DFT results

| Formula | Symmetry | System | Method | Density of states N(E) averaged over approximately E$_F$ ± 0.4 eV [states/eV per atom] |
|---|---|---|---|---|
| Zr5Pb3Te | P63/mcm | neutral Pb vacancy, 36-atom cell | PBEsol | 0.635 |
| La6As2P3Se | P-1 | neutral H interstitial, 36-atom cell | HSE12 | 0.145 |